r2SCAN on HSE06 geometries gives a titanium atom occupying a hafnium lattice site (TiHf) in orthorhombic HfO2 (Pca2_1, #29) (charge +2, spin 1, about C1 symmetry, nucleus: Hf with 7 O at 2.10 to 2.22 Å, 3.26 Å from the atom with the most spin) (remark: hardly checked against measurements for such a metal; a lower, rearranged state exists; the electron may be partly the host's own; the isotropic part lacks core polarization) an A_iso(¹⁷⁷Hf) of -7.22 MHz and an axial part (A∥ − A_iso)/2 of the ¹⁷⁷Hf hyperfine tensor of -0.28 MHz.